compound; space group; system; theory; remark; result
K3MnCrO8; R3m; F on O's site, site 3a at 0 0 0.87; r2SCAN with HSE06 band edges; further charges may be stable; "zero phonon line (hole capture at charge 0) 0.99 eV; relaxation energy (hole capture at charge 0) 0.61 eV; mean phonon energy (hole capture at charge 0) 69 meV; lower bound on the Huang Rhys factor (hole capture at charge 0) 8.9; classical barrier to nonradiative capture (hole capture at charge 0) 0.06 eV"
hexagonal lanthana; -; Ge_La-Hf_La; DFT-HSE06; -; binding energy (positive if they attract) (Ge_La(+1) + Hf_La(+1) → Ge_La–Hf_La(+2)) 0.33 eV
Y₄Zr₃O₁₂; P1; (123̄) surface, Y₄Zr₃O₁₂ termination above Y₄Zr₃O₁₂, from the bulk band edges; DFT-r2SCAN; -; electron affinity 1.01 eV
zinc blende SiGe; -; P_Si-V_Ge, ordered alloy phase; DFT-HSE06; P_Si–v_Ge(-1) can rearrange into a lower defect; net spin moment (charge -1) 0 μB
Ru0.233Rh0.767Al; Pm-3m; random alloy; DFT-r2SCAN; -; formation energy -1.11 eV/atom
BeCN₂; I4̄2d; point defect P_N; DFT-HSE06; -; "transition level above valence band (+4/+2) 0.70 eV; transition level below conduction band (+4/+2) 5.10 eV; transition level above valence band (+2/+1) 1.01 eV; transition level below conduction band (+2/+1) 4.79 eV; transition level above valence band (+1/0) 1.43 eV; transition level below conduction band (+1/0) 4.37 eV"
LaAlH6; R-3m; (01-12) surface, ending in H over 2 H; DFT-r2SCAN; -; surface energy 0.98 J/m2
CaSi(BO3)2; R-3; B vacancy; r2SCAN with HSE06 band edges; -; "zero phonon line (electron capture at charge -1) 4.11 eV; relaxation energy (electron capture at charge -1) 1.05 eV; mean phonon energy (electron capture at charge -1) 76 meV; lower bound on the Huang Rhys factor (electron capture at charge -1) 13.9; classical barrier to nonradiative capture (electron capture at charge -1) 2.22 eV; emission peak if radiative (electron capture at charge -1) 3.06 eV"